Computed values

Within r²SCAN+rVV10, the ligand transfer F* + HBr → Br* + HF, which hands Br to the added Al atom (originally bonded to 5 F) on α-AlF3(01-12) with a single AlF3 ad-unit (simulation cell with a 1.92 nm² cross-section parallel to the surface) is found to have a length of the new Br-Al bond in the product of 2.22 Å.